Simulation summary

## TiSnO3 in R3m, no. 160
r2SCAN results
D_calc: 5.64 g cm⁻³
formation energy with respect to competing phases: 113 meV per atom
E_coh per atom: 5.74 eV/atom

## Fe2TaGa in Fm-3m
r2SCAN+rVV10 results
D_calc: 12.05 g cm⁻³
formation energy with respect to competing phases: 53 meV per atom
E_coh per atom: 5.47 eV/atom

## Ba2LaSi2O2N2F5 in I-4, no. 82
r2SCAN results
D_calc: 4.99 g cm⁻³
E_coh per atom: 5.75 eV/atom

## Rh5AgSn2 in I41/amd, no. 141
PBEsol results
D_calc: 11.69 g cm⁻³
formation energy with respect to competing phases: 45 meV per atom
DOS(EF): 0.62 per eV per atom

## Ti7In2SnB6N2 in P3m1
r2SCAN results
D_calc: 5.99 g cm⁻³
formation energy with respect to competing phases: 37 meV per atom
E_coh per atom: 5.92 eV/atom
DOS(EF): 0.28 per eV per atom

## Ag14Sb12O37 in R3, no. 146
LDA results
D_calc: 7.28 g cm⁻³
DOS(EF): 0.03 per eV per atom

## Ti3Hg2C2 in R-3m, no. 166
r2SCAN results
D_calc: 9.39 g cm⁻³
formation energy with respect to competing phases: -16 meV per atom
E_coh per atom: 5.02 eV/atom
DOS(EF): 0.26 per eV per atom

## LaNi2P2 in I4/mmm, no. 139
r2SCAN results
D_calc: 6.59 g cm⁻³
E_coh per atom: 5.06 eV/atom
DOS(EF): 0.624 per eV per atom

## NH4In4I5 in P-4
r2SCAN+rVV10 results
D_calc: 4.99 g cm⁻³
E_coh per atom: 2.76 eV/atom

## ZrTaN in P3m1, no. 156
r2SCAN results
D_calc: 10.81 g cm⁻³
formation energy with respect to competing phases: 142 meV per atom
E_coh per atom: 7.28 eV/atom
DOS(EF): 0.22 per eV per atom

## K2Sc6Te9 in P63/mcm
r2SCAN+rVV10 results
D_calc: 4.65 g cm⁻³
formation energy with respect to competing phases: 30 meV per atom
E_coh per atom: 4.36 eV/atom
DOS(EF): 0.42 per eV per atom

## TiVCoHg in P4/nmm
r2SCAN results
D_calc: 9.69 g cm⁻³
formation energy with respect to competing phases: 104 meV per atom
E_coh per atom: 3.74 eV/atom
DOS(EF): 0.77 per eV per atom